{"formula": "a-InGaZnO (In:Ga:Zn = 1:1:2)", "case": "O atom (of a hydroxyl; neighbours Zn at 1.99 Å (which has 4 O), Zn at 2.19 Å (5 O), In at 2.28 Å (6 O); H at 0.969 Å; 0.97 Å from the defect) at interstitial H (charge -1; as a hydroxyl; nearest metals Zn at 2.4 Å, Zn at 2.5 Å, In at 2.7 Å, Zn at 2.8 Å and Zn at 3.3 Å)", "xc": "HSE06 ΔSCF on r2SCAN geometries", "remark": "a learned potential made the glass; metals trap two of the electrons, and in HSE06 such forms are almost never as stable as charge +1; includes a lasting rearrangement of the glass; without the cell's charged background, about 0.2 eV higher per unit of positive charge", "core-level O 1s binding-energy shift (relative to its element's mean in the defect-free film) [eV]": 1.75}
{"formula": "reaction Ru(cymene)(chd)* → Ru(cyclo[C(C(CH3)2)CHCHC(CH3)CHCH])(chd)* + H* on Ru(10-11)", "case": "chd: 1,3-cyclohexadiene, cymene: p-cymene", "xc": "RPBE//rev-vdW-DF2", "remark": "the reactant is unbound in this method, so this means little", "activation barrier from the adsorbed reactant [eV]": 0.53}
{"formula": "the first transition state in the aqueous cleavage of the V-O bond of VO(OH)2-OVO(OH)2 (a cluster model of V2O5) by H2O2 (keeping its O-O bond)", "case": "3 further explicit waters, etchant at 1 mol/L, a path on which the metal first binds the new group; at this point: V-O forms", "xc": "ωB97M-V/SMD//B3LYP-D4", "V-O Wiberg bond order (bond to the leaving group)": 0.64, "intrinsic atomic orbital charge on the central V [e]": 1.44, "intrinsic atomic orbital charge on the leaving O [e]": -0.79, "V-O Wiberg bond order (forming bond)": 0.06}
{"formula": "indium gallium zinc oxide", "sg": "P2/m", "case": "Pt substituting for Ga (Pt(Ga)), ordered-cation model, N↑ − N↓ equivalent to 0 μB at q = +1 and 1 μB at q = 0", "xc": "r²SCAN", "remark": "a lower electronic state was found; such values missed their lab check", "relaxation energy (charge +1, from the geometry of charge 0) [eV]": 0.85, "Huang Rhys factor (charge +1, from the geometry of charge 0)": 21, "effective phonon energy (charge +1, along the +1/0 configuration coordinate) [meV]": 34, "relaxation energy (charge 0, from the geometry of charge +1) [eV]": 0.94, "Huang Rhys factor (charge 0, from the geometry of charge +1)": 26, "effective phonon energy (charge 0, along the +1/0 configuration coordinate) [meV]": 30}
{"formula": "In1 Ni2 Sc1", "sg": "Fm-3m", "xc": "r2SCAN+SOC + Boltzmann transport", "remark": "the same calculation in r2SCAN missed its lab check", "phonon-limited resistivity at 295 K [μΩ cm]": 14.9, "phonon-limited resistivity at 373 K [μΩ cm]": 19.0, "phonon-limited resistivity at 673 K [μΩ cm]": 34.7}
{"formula": "gas-phase reaction AlMe2(OtBu) → AlMe2(OH) + Me2C=CH2", "xc": "ωB97M-V//PBE0-D3(BJ)", "remark": "not checked against measurements", "reaction enthalpy at 298 K [kJ/mol]": 58.7, "Gibbs energy of reaction at 298 K and 1 bar [kJ/mol]": 5, "Gibbs energy of reaction at 500 K and 1 bar [kJ/mol]": -33, "Gibbs energy of reaction at 700 K and 1 bar [kJ/mol]": -72}
{"formula": "reaction H2* → 2 H* on Sc/Si-terminated ScSi(010) (axes c < a < b)", "xc": "rev-vdW-DF2", "remark": "not checked against measurements", "reaction energy (each species adsorbed separately) [eV]": -0.55}
{"formula": "near-interfacial V_O in an amorphous ZrO2/Al2O3 bilayer, both layers amorphous", "case": "within a-Al2O3, 3.0 Å beyond interface 1, first shell of 3 Al", "xc": "HSE06", "remark": "one site in one model; a metastable level; the glass itself may hold the carrier; not converged with the cell's size; a lower structure may be missing; this method missed its lab check", "transition level above valence band of amorphous ZrO2 (+2/+1) [eV]": 4.79, "transition level below conduction band of amorphous ZrO2 (+2/+1) [eV]": 0.27, "transition level above valence band of amorphous Al2O3 (+2/+1) [eV]": 4.74, "transition level below conduction band of amorphous Al2O3 (+2/+1) [eV]": 0.70}
{"formula": "gas-phase dissociative ionization e⁻ + SiMeBr2 → SiMeBr⁺ + Br + 2 e⁻", "xc": "B2GP-PLYP-D3(BJ)//ωB97X-D3(BJ)", "remark": "not checked against measurements", "thermochemical threshold energy at 0 K [eV]": 11.05}
{"formula": "β-trisilicon tetranitride", "case": "O substituting for N (O(N)), +1 charge state, on the 3-fold coordinated N site (N–Si = 1.73 Å)", "xc": "r²SCAN", "remark": "such values missed their lab check", "initial-state N 1s binding-energy shift from the perfect crystal (mean over 9 atoms 2.8 Å from the defect's centre) [eV]": 0.73, "initial-state N 1s binding-energy shift from the perfect crystal (mean over 2 atoms 2.9 Å from the defect's centre) [eV]": 0.55}
{"formula": "the aqueous cleavage of the Si-Si bond of SiH(OH)-Si on an edge of a ten-atom cage cut from silicon and capped with H, as on a (100) face (a cluster model of silicon) by HF", "case": "3 further explicit waters, etchant at 1 mol/L, associative path", "xc": "ωB97M-V/C-PCM//B3LYP-D4", "remark": "this method missed its lab check; in ωB97M-V/SMD it lies below a neighboring minimum, so is no barrier from that side", "Gibbs energy of the first transition state relative to the separated reactants (Si-F forms and 2 H transfers, 25 °C) [kJ/mol]": 66.4}
{"formula": "aqueous cleavage of the Sn-O bond of Sn(OH)3-OSn(OH)2CH3 (a cluster model of a tin-oxo resist) by water", "case": "pure-water hydrolysis, 3 explicit water molecules added", "xc": "LC-ωPBE-D3(BJ)/SMD//B3LYP-D4", "remark": "this method missed its lab check; includes the metal's uptake of water; the metal may hold too few waters; forms with a further bridge, which can be much lower, were left out", "Gibbs energy of the reactant complex relative to the separated reactants (25 °C) [kJ/mol]": -43.2, "Gibbs energy of the transition state relative to the separated reactants (Sn-O breaks, 25 °C) [kJ/mol]": -3.5, "Gibbs energy of the product complex relative to the separated reactants (25 °C) [kJ/mol]": -10.0}
{"formula": "β-gallia", "sg": "C2/m", "case": "H-H pair (H(i)–H(i)), ground-state configuration in each charge state", "xc": "HSE06", "remark": "the pair may not be bound; not checked against measurements", "transition level above the valence band top at a hydrostatic volume change of -1.5% (+2/0) [eV]": 3.880, "transition level above the valence band top at a hydrostatic volume change of +1.5% (+2/0) [eV]": 3.871, "transition level above the valence band top at -2% biaxial strain in the (001) plane (+2/0) [eV]": 3.946, "transition level above the valence band top at +2% biaxial strain in the (001) plane (+2/0) [eV]": 3.755, "transition level above the valence band top at -1% strain under uniaxial stress along [100] (+2/0) [eV]": 3.884, "transition level above the valence band top at +1% strain under uniaxial stress along [100] (+2/0) [eV]": 3.864}
{"formula": "S–Rb pair (neutral atoms, isolated)", "case": "lowest-energy electronic state found", "xc": "scalar-relativistic r2SCAN", "highest occupied orbital energy (0.5 Å apart) [eV]": -3.60, "highest occupied orbital energy (0.6 Å apart) [eV]": -4.18, "highest occupied orbital energy (0.7 Å apart) [eV]": -3.29, "highest occupied orbital energy (0.8 Å apart) [eV]": -3.50, "highest occupied orbital energy (0.9 Å apart) [eV]": -3.10, "highest occupied orbital energy (1 Å apart) [eV]": -2.04}
{"formula": "gas-phase dissociation C4F10 → n-C3F7 + CF3", "case": "parent molecule: decafluorobutane", "xc": "r2SCAN-D4//ωB97X-D3(BJ)", "remark": "not checked against measurements", "bond dissociation energy at 0 K [eV]": 3.52}
{"formula": "lone cobalt adatom on monolayer MoTe2", "xc": "transition-state theory on PBEsol with r2SCAN+rVV10's prefactor", "remark": "the same calculation in r2SCAN+rVV10 missed its lab check on barriers; the adatom is metastable, as it's lower once it enters or rearranges the surface; assumes that the spin changes freely along the path", "rate per path of hopping in the easiest direction (25 °C) [s⁻¹]": 1.4e-10, "rate per path of hopping in the easiest direction (100 °C) [s⁻¹]": 5.9e-06, "rate per path of hopping in the easiest direction (250 °C) [s⁻¹]": 1.1, "rate per path of hopping in the easiest direction (400 °C) [s⁻¹]": 970}
{"formula": "a-InGaZnO (In:Ga:Zn = 2:1:1)", "case": "O atom (bonded to 1 In, 1 Ga and 1 Zn; to 2 In and 1 Zn without the defect; 2.48 Å from the defect) at an O vacancy holding one H (charge -1; as H on metal; the missing O was bonded to 1 In and 2 Ga; nearest metals Ga at 1.8 Å, In at 2.1 Å, Ga at 2.7 Å, In at 3.2 Å and Zn at 3.3 Å)", "xc": "LAK on r2SCAN geometries", "remark": "such values missed their lab check; a learned potential made the glass; it may ionize in a larger cell; metals trap two of the electrons, and in HSE06 such forms are almost never as stable as charge +1; includes a lasting rearrangement of the glass", "quadrupole coupling C_Q of ¹⁷O [MHz]": -3.36}
{"formula": "Ag1 Ti2", "sg": "I4/mmm", "case": "r2SCAN-optimized geometry", "xc": "PBEsol", "ballistic conductance per area (across the (001) plane) [×10¹⁵ S/m²]": 0.621, "ballistic conductance per area (across the (100) plane) [×10¹⁵ S/m²]": 0.459, "ballistic conductance per area (across the (110) plane) [×10¹⁵ S/m²]": 0.474, "ballistic conductance per area (across the (101) plane) [×10¹⁵ S/m²]": 0.473, "ballistic conductance per area (across the (111) plane) [×10¹⁵ S/m²]": 0.488}
{"formula": "Co/Ni(111) (single adatom, 1.5% biaxial compression)", "xc": "transition-state theory on RPBE", "remark": "not checked against measurements; only a scale, as the barrier is under 3 kT", "rate per path of hopping in the easiest direction (100 °C) [s⁻¹]": 1.5e+11, "rate per path of hopping in the easiest direction (250 °C) [s⁻¹]": 3.3e+11, "rate per path of hopping in the easiest direction (400 °C) [s⁻¹]": 5.2e+11}
{"formula": "(01-12) surface of InF3", "case": "reaction InI* + F* + SiI4(g) → InI2* + SiFI3(g) at a top In atom (originally bonded to 6 F), surface unit cell of 1.17 nm²", "xc": "RPBE//r2SCAN+rVV10", "remark": "not checked against measurements; a state may be metastable", "reaction energy of the ligand's uptake [eV]": -0.24}
{"formula": "dissociative electron capture by gaseous VOF3 to give VOF2⁻ and atomic fluorine", "xc": "r2SCAN-D4//ωB97X-D3(BJ)", "remark": "not checked against measurements", "thermochemical threshold energy at 0 K [eV]": 3.43}
{"formula": "V–Se pair (neutral atoms, isolated)", "case": "pair energy minus the sum of the isolated-atom energies, lowest state found", "xc": "scalar-relativistic PBE0", "remark": "not checked against measurements", "interaction energy (0.6 Å apart) [eV]": 726.9, "interaction energy (0.7 Å apart) [eV]": 441.8, "interaction energy (0.8 Å apart) [eV]": 278.3, "interaction energy (0.9 Å apart) [eV]": 175.8, "interaction energy (1 Å apart) [eV]": 111.2, "interaction energy (1.1 Å apart) [eV]": 70.21}
{"formula": "reaction CuH* + H* → Cu* + H2* on Al-terminated θ-CuAl2(001)", "xc": "rev-vdW-DF2", "remark": "this method missed its lab check; the saddle is only one stage's, and another may be higher; a lower minimum lies just before the saddle; DFT didn't follow the whole path", "activation barrier from the separately adsorbed reactants [eV]": 0.65}
{"formula": "reaction Ti(CH3CH(CH2)CH3)(N(CH3)2)2Cl* + H* → Ti(N(CH3)2)2Cl* + CH3CH(CH3)CH3* on Al-terminated γ-TiAl(110)", "xc": "harmonic transition-state theory on r2SCAN+rVV10//rev-vdW-DF2", "remark": "the same calculation in rev-vdW-DF2 missed its lab check on barriers; the slab's lower magnetic state isn't used", "log10 of the forward rate constant in s⁻¹ (200 °C, per site at unit coverages)": 3.0, "log10 of the forward rate constant in s⁻¹ (300 °C, per site at unit coverages)": 4.8, "log10 of the forward rate constant in s⁻¹ (400 °C, per site at unit coverages)": 6.1, "log10 of the backward rate constant in s⁻¹ (300 °C, per site at unit coverages)": -1.8}